[PET-OMat-S (machine-learned potential)] Sc3Cu2 in P4/mmm: atomic volume = 18.7 Å3/atom
[r2SCAN+D3(BJ)] trigonal Mg₂PbS₃(11-20) slab in P-3m1, 3.8 Å film (remark: doubtful: it includes the strain energy of another functional's geometry): surface energy per unit area = 0.50 J m-2
[PET-MAD-S 1.6 (machine-learned potential)] tetragonal Sc₅Ag₄Cd in P4/mmm: atomic volume = 20.4 Å3/atom
[GAM] α-ThSi2-type LaGe₂, arsenic on the germanium site (As_Ge), 1 in 20: electronic density of states near the Fermi level (within about 0.4 eV) = 0.663 states/eV per atom
[r2SCAN] CrHfCN in Cm, neutral Cr vacancy, 32-atom cell (remark: doubtful: the moment doesn't fit the electron count, so bands are partly filled on this k-mesh): total spin moment ms of the cell = 2.509 μB, maximum local spin moment = 2.378 μB
[HISS] orthorhombic ordered Mg₀.₇₅Zn₀.₂₅O(1 0 0) slab in Imm2, 3.5 Å film (remark: doubtful: it includes the strain energy of another functional's geometry): surface energy per unit area = 1.24 J m-2
[HSE06] delafossite YCuO₂ in R-3m, cadmium on the yttrium site (Cd_Y), 1 in 7: calculated largest energy gap near the Fermi level = 3.052 eV, calculated energy gap between occupied and unoccupied states = 0.000 eV, total spin moment ms of the cell = 1 μB, maximum local spin moment = 0.183 μB; vs experimental value: undoped YCuO2 (phase not stated): optical gap 3.5 eV
[mBEEF] orthorhombic CaAs₂(0 0 1) slab in Pnma, 10.4 Å film: work function Φ = 3.66 eV